compound & space group & theory & result \\
\hline
SrCaAg & I4mm, #107 & DFT-r2SCAN & ρλ product along the least favorable axis 25.6 ×10⁻¹⁶ Ω m²; degree of spin polarization of the current -1 % \\
tricesium monoxide & P6$_{3}$/mcm, #193 & r2SCAN+rVV10 & ρλ product along the least favorable axis 284 ×10⁻¹⁶ Ω m² \\
LaZnGe & I4$_{1}$md, #109 & DFT-r2SCAN & ρλ product along the least favorable axis 44.4 ×10⁻¹⁶ Ω m² \\
V$_{3}$PtC & R$\bar{3}$m, #166 & DFT-r2SCAN & ρλ product along the least favorable axis 28.7 ×10⁻¹⁶ Ω m² \\
Ba$_{3}$AgAl & P2$_{1}$/m, #11 & DFT-r2SCAN & ρλ product along the least favorable axis 88.8 ×10⁻¹⁶ Ω m² \\
Ba$_{2}$MgPd & R3m, #160 & r2SCAN+rVV10 & ρλ product along the least favorable axis 112 ×10⁻¹⁶ Ω m² \\
Y$_{6}$PtGe$_{2}$Se$_{3}$ & C2/m, #12 & r2SCAN+rVV10 & ρλ product along the least favorable axis 121 ×10⁻¹⁶ Ω m² \\
ordered Sr$_{1.5}$Ca$_{0.5}$Au & C2/m, #12 & DFT-r2SCAN & ρλ product along the least favorable axis 41.2 ×10⁻¹⁶ Ω m²; degree of spin polarization of the current 1 % \\